| formula | space group | system | method | remark | result |
|---|---|---|---|---|---|
| Ca2Pt2In | C2/c | r2SCAN structure, axes b < c < a | r²SCAN+SOC | - | ρ0λ from the directionally averaged conductivity in the constant-mean-free-path approximation 36.2 ×10⁻¹⁶ Ω m² |
| cubic Ga₂RuLi | Fm-3m | r²SCAN geometry | r2SCAN | - | resistivity–mean free path product, constant-λ approximation 8.76 ×10⁻¹⁶ Ω m² |
| cubic Sn₄Ir₄Sr₃ | I-43m | r²SCAN geometry | LAK | - | resistivity–mean free path product, constant-λ approximation 29.8 ×10⁻¹⁶ Ω m² |
| LaAuSb | P63/mmc | r2SCAN structure | HSE06 | without dispersion, so weakly bound layers or chains may lie too far apart; its Fermi surface is small, so slight doping could change this greatly; this method found a gap on its coarse mesh, which may be false | product of bulk resistivity and electron mean free path for current along a, with constant mean free path 414 ×10⁻¹⁶ Ω m²; c-axis ρ₀λ figure of merit in the constant-mean-free-path approximation 744 ×10⁻¹⁶ Ω m²; ρ0λ from the directionally averaged conductivity in the constant-mean-free-path approximation 486 ×10⁻¹⁶ Ω m² |
| B2 osmium monosilicide | - | - | r²SCAN+SOC | not checked against measurements | resistivity–mean free path product, constant-λ approximation 22.3 ×10⁻¹⁶ Ω m² |
| cubic TlSr | Pm-3m | r²SCAN geometry | HSE06 | - | resistivity–mean free path product, constant-λ approximation 13.4 ×10⁻¹⁶ Ω m² |
| cubic Laves phase YAl₂ | - | - | TASK | not checked against measurements | resistivity–mean free path product, constant-λ approximation 18.4 ×10⁻¹⁶ Ω m² |
| rock-salt tantalum nitride | - | - | TASK | not checked against measurements; the lattice has imaginary phonons at 295 K in one or more functionals | resistivity–mean free path product, constant-λ approximation 4.62 ×10⁻¹⁶ Ω m² |
| hexagonal Hg₂Sr | P6/mmm | r²SCAN geometry | PBEsol | the lattice has imaginary phonons at 295 K in one or more functionals | product of bulk resistivity and electron mean free path for current along a, with constant mean free path 14.8 ×10⁻¹⁶ Ω m²; c-axis ρ₀λ figure of merit in the constant-mean-free-path approximation 16.2 ×10⁻¹⁶ Ω m²; ρ0λ from the directionally averaged conductivity in the constant-mean-free-path approximation 15.3 ×10⁻¹⁶ Ω m² |
| CsCl-type AuMg | - | - | r²SCAN+SOC | not checked against measurements | resistivity–mean free path product, constant-λ approximation 8.97 ×10⁻¹⁶ Ω m² |
| Zr3O | P6322 | r2SCAN structure | LAK | - | product of bulk resistivity and electron mean free path for current along a, with constant mean free path 38.4 ×10⁻¹⁶ Ω m²; c-axis ρ₀λ figure of merit in the constant-mean-free-path approximation 12.1 ×10⁻¹⁶ Ω m²; ρ0λ from the directionally averaged conductivity in the constant-mean-free-path approximation 22.3 ×10⁻¹⁶ Ω m² |
| B2 GaRh | Pm-3m | r²SCAN geometry | r²SCAN+SOC | - | resistivity–mean free path product, constant-λ approximation 14.3 ×10⁻¹⁶ Ω m² |
| tetragonal Ru₅Ta₃B₂ | P4/mbm | r²SCAN geometry | LAK | - | product of bulk resistivity and electron mean free path for current along a, with constant mean free path 226 ×10⁻¹⁶ Ω m²; c-axis ρ₀λ figure of merit in the constant-mean-free-path approximation 15.5 ×10⁻¹⁶ Ω m²; ρ0λ from the directionally averaged conductivity in the constant-mean-free-path approximation 40.9 ×10⁻¹⁶ Ω m² |
| LaRh3Si2 | P6/mmm | r2SCAN structure | LAK | - | product of bulk resistivity and electron mean free path for current along a, with constant mean free path 41.7 ×10⁻¹⁶ Ω m²; c-axis ρ₀λ figure of merit in the constant-mean-free-path approximation 8.45 ×10⁻¹⁶ Ω m²; ρ0λ from the directionally averaged conductivity in the constant-mean-free-path approximation 18.0 ×10⁻¹⁶ Ω m² |
| RhZn | Pm-3m | - | HSE06 | not checked against measurements | resistivity–mean free path product, constant-λ approximation 7.32 ×10⁻¹⁶ Ω m² |
| tetragonal Be₁₂Nb | I4/mmm | r²SCAN geometry | LAK | - | product of bulk resistivity and electron mean free path for current along a, with constant mean free path 20.8 ×10⁻¹⁶ Ω m²; c-axis ρ₀λ figure of merit in the constant-mean-free-path approximation 10.9 ×10⁻¹⁶ Ω m²; ρ0λ from the directionally averaged conductivity in the constant-mean-free-path approximation 15.9 ×10⁻¹⁶ Ω m² |
| B19 RhMo | Pmma | relaxed using the r2SCAN functional, b the shortest axis and c the longest | r2SCAN | the lattice has imaginary phonons at 295 K in one or more functionals | product of bulk resistivity and electron mean free path for current along a, with constant mean free path 6.66 ×10⁻¹⁶ Ω m²; resistivity–mean free path product for transport along b, constant-λ approximation 5.27 ×10⁻¹⁶ Ω m²; c-axis ρ₀λ figure of merit in the constant-mean-free-path approximation 7.48 ×10⁻¹⁶ Ω m²; ρ0λ from the directionally averaged conductivity in the constant-mean-free-path approximation 6.33 ×10⁻¹⁶ Ω m² |
| tetragonal pentamolybdenum trisilicide | - | r²SCAN geometry | r2SCAN | - | product of bulk resistivity and electron mean free path for current along a, with constant mean free path 15.2 ×10⁻¹⁶ Ω m²; c-axis ρ₀λ figure of merit in the constant-mean-free-path approximation 17.7 ×10⁻¹⁶ Ω m²; ρ0λ from the directionally averaged conductivity in the constant-mean-free-path approximation 15.9 ×10⁻¹⁶ Ω m² |
| tetragonal Co₂ScSi₂ | I4/mmm | - | r²SCAN+SOC | not checked against measurements | product of bulk resistivity and electron mean free path for current along a, with constant mean free path 17.9 ×10⁻¹⁶ Ω m²; c-axis ρ₀λ figure of merit in the constant-mean-free-path approximation 10.5 ×10⁻¹⁶ Ω m²; orientation-averaged ρ₀λ figure of merit in the constant-mean-free-path approximation 14.5 ×10⁻¹⁶ Ω m² |
| hexagonal Ir₃YB₂ | P6/mmm | r²SCAN geometry | PBEsol | - | product of bulk resistivity and electron mean free path for current along a, with constant mean free path 25.5 ×10⁻¹⁶ Ω m²; c-axis ρ₀λ figure of merit in the constant-mean-free-path approximation 8.48 ×10⁻¹⁶ Ω m²; ρ0λ from the directionally averaged conductivity in the constant-mean-free-path approximation 15.3 ×10⁻¹⁶ Ω m² |
| tetragonal Ir₅Mg₂B₂As | P4/mbm | r²SCAN geometry | r²SCAN+SOC | - | product of bulk resistivity and electron mean free path for current along a, with constant mean free path 42.5 ×10⁻¹⁶ Ω m²; c-axis ρ₀λ figure of merit in the constant-mean-free-path approximation 10.4 ×10⁻¹⁶ Ω m²; ρ0λ from the directionally averaged conductivity in the constant-mean-free-path approximation 21.0 ×10⁻¹⁶ Ω m² |
| β-Pd₃Mg | Pm-3m | - | r2SCAN | not checked against measurements | resistivity–mean free path product, constant-λ approximation 8.25 ×10⁻¹⁶ Ω m² |
| hexagonal InPdLu | P-62m | - | HSE06 | not checked against measurements | product of bulk resistivity and electron mean free path for current along a, with constant mean free path 23.8 ×10⁻¹⁶ Ω m²; c-axis ρ₀λ figure of merit in the constant-mean-free-path approximation 9.30 ×10⁻¹⁶ Ω m²; orientation-averaged ρ₀λ figure of merit in the constant-mean-free-path approximation 15.7 ×10⁻¹⁶ Ω m² |
| LaFe4P12 | Im-3 | r2SCAN structure | LAK | - | resistivity–mean free path product, constant-λ approximation 36.6 ×10⁻¹⁶ Ω m² |